Simulation summary

Crystal & Case & Functional & Remark & Result \\
\hline
Si0.5Ge0.5(100) (2×1) reconstruction with one F on each atom of the dimers & etch step (*Ge)2(*GeF)SiF + HF(g) → (*Ge)2SiF2 + *GeHF (HF breaking the Si-Ge dimer bond), site with one Si atom initially bonded to one F (1.59 Å) and three Ge (2.38, 2.39, 2.46 Å), 1.22 nm² surface cell & transition-state theory on r²SCAN+rVV10 & this method missed its lab check on barriers; one random arrangement of the alloy & log10 of the rate of passing over the activation barrier in s⁻¹ per available site, gas reactant at 1 Torr, 25 °C -11.4; log10 of the rate of passing over the activation barrier in s⁻¹ per available site, gas reactant at 1 Torr, 250 °C -5.2; log10 of the rate of passing over the activation barrier in s⁻¹ per available site, gas reactant at 1 Torr, 600 °C -1.8; base-10 logarithm of the forward rate constant in s⁻¹ at 25 °C, with the adsorbed state as the initial state -8.5; base-10 logarithm of the forward rate constant in s⁻¹ at 250 °C, with the adsorbed state as the initial state 0.7; base-10 logarithm of the forward rate constant in s⁻¹ at 600 °C, with the adsorbed state as the initial state 5.7 \\
(2×1) Si(100) with Br on every dimer atom, one each & etch step (*Si)2SiBr2 + HBr(g) → (*Si)SiBr3 + *SiH (HBr breaking the Si-Si back bond; once the site has reacted with 1 HBr), 1.18 nm² supercell & transition-state theory on ωB97M-V//r²SCAN+rVV10 & r2SCAN+rVV10 missed its lab check on barriers; a lower path may exist; includes the strain of a crowded layer & log10 of the rate of passing over the activation barrier in s⁻¹ per available site, gas reactant at 1 Torr, 25 °C -28.3; log10 of the rate of passing over the activation barrier in s⁻¹ per available site, gas reactant at 1 Torr, 250 °C -15.2; log10 of the rate of passing over the activation barrier in s⁻¹ per available site, gas reactant at 1 Torr, 600 °C -8.1; base-10 logarithm of the forward rate constant in s⁻¹ at 25 °C, with the adsorbed state as the initial state -22.6; base-10 logarithm of the forward rate constant in s⁻¹ at 250 °C, with the adsorbed state as the initial state -8.1 \\
a-SiO2 with 4.1 OH/nm² & etch step (*O)2SiF2 + HF(g) → (*O)SiF3 + *OH (HF breaking the Si-O back bond, with a neighbouring group of the surface as the proton's relay; once the site has reacted with 1 HF), initial bond lengths at one Si site: Si–F 1.57 and 1.57 Å, Si–O 1.61 and 1.61 Å, cell area 1.45 nm² & transition-state theory on HSE06-D3(BJ)//r²SCAN+rVV10 & r2SCAN+rVV10 missed its lab check on barriers; a higher saddle may lie on the way; one patch of a glass that a learned potential made; one site of one small amorphous model; the surface is metastable, as it has a lower form & log10 of the rate of passing over the activation barrier in s⁻¹ per available site, gas reactant at 1 Torr, 250 °C -10.1; log10 of the rate of passing over the activation barrier in s⁻¹ per available site, gas reactant at 1 Torr, 600 °C -5.4; base-10 logarithm of the forward rate constant in s⁻¹ at 25 °C, with the adsorbed state as the initial state -20.8; base-10 logarithm of the forward rate constant in s⁻¹ at 250 °C, with the adsorbed state as the initial state -7.1; base-10 logarithm of the forward rate constant in s⁻¹ at 600 °C, with the adsorbed state as the initial state 0.2 \\
Ge(110), with one H on each top Ge atom & etch step (*Ge)(*GeH)2GeH + H2O(g) → (*Ge)(*GeH)2Ge(OH) + H2(g) (H2O replacing H), 1.36 nm² cell & transition-state theory on HSE06-D3(BJ)//r²SCAN+rVV10 with a ωB97M-V cluster correction & r2SCAN+rVV10 missed its lab check on barriers & log₁₀[r(1 Torr, 25 °C)/s⁻¹] for reaction from the gas phase (r per free site) -27.8; log₁₀[r(1 Torr, 250 °C)/s⁻¹] for reaction from the gas phase (r per free site) -14.8; log₁₀[r(1 Torr, 600 °C)/s⁻¹] for reaction from the gas phase (r per free site) -7.7; log10 of the forward rate constant (s⁻¹) at 25 °C, starting from the adsorbed reactant -21.2 \\
β-Si3N4(0001) terminated with 6.0 NH2 and 6.0 NH groups per nm² & reaction N-BCl2* + N2H4 → N-BCl(NHNH2)* + HCl (co-reactant's ligand exchange; following N-H* + BCl3 → N-BCl2* + HCl; the grafted B is bonded to one NH of the surface), 1.50 nm² supercell & transition-state theory on rev-vdW-DF2//r²SCAN+rVV10 & r2SCAN+rVV10 missed its lab check on barriers; the products lie above the transition state & log10 of the gas-surface reaction rate in s⁻¹ per free site at a reactant gas pressure of 1 Torr and 200 °C 4.7; log10 of the gas-surface reaction rate in s⁻¹ per free site at a reactant gas pressure of 1 Torr and 300 °C 4.0; log10 of the gas-surface reaction rate in s⁻¹ per free site at a reactant gas pressure of 1 Torr and 400 °C 3.5; base-10 logarithm of the rate constant (s⁻¹) at 100 °C, with the adsorbed state as the initial state 5.9; base-10 logarithm of the rate constant (s⁻¹) at 200 °C, with the adsorbed state as the initial state 7.4; base-10 logarithm of the rate constant (s⁻¹) at 300 °C, with the adsorbed state as the initial state 8.4 \\